Computed values

silicon [Fd-3m], ordered alloy with C substituting for 1 of 16 Si atoms, charge-neutral Si15C cell with F-43m symmetry, under [111] uniaxial tensile stress, remaining stresses zero / r²SCAN (remark: the structure may change to another form before the highest stress) / minimum Si–C distance at maximum stress among atoms that are neighbors in the unstrained crystal: 1.9 Å / largest separation of initially neighbouring silicon and carbon atoms at the highest stress reached: 3.93 Å / min. Si-Si distance at max. stress (neighbors defined at zero strain): 2.27 Å / maximum Si-Si distance at maximum stress among pairs that are neighbors at zero strain: 2.70 Å
CH2CHCCH on Ir(211) / rev-vdW-DF2 (remark: this method missed its lab check) / energy of adsorption (negative = exothermic): -4.26 eV / formation energy relative to CH4(g) and H2(g): 2.65 eV